Simulation summary

With PET-OMat-S (machine-learned potential), we obtain for LiMnAsO4 (I-4) a shear modulus (Hill average) of 17.08 GPa, a Young's modulus (Hill average) of 45.97 GPa, an elastic constant C11 of 67.94 GPa, an elastic constant C12 of 39.23 GPa, an elastic constant C13 of 44.51 GPa and an elastic constant C33 of 56.43 GPa. Calculations on MnCoPdNi (Pmm2) with MACE-MPA-0 (machine-learned potential) yield a volume of 13 Å³/atom. Calculations on a sheet of orthorhombic PbBr<sub>2</sub> (lead bromide) (Cmce) (2-layer-thick film) with rev-vdW-DF2 yield an ionization potential of 7.1 eV. Calculations on a (100)-oriented surface of orthorhombic AgLiS (silver lithium sulfide) (Cmcm) (film 4.5 angstroms in thickness) with HSE06@PBE yield an electron affinity of 2.9 eV.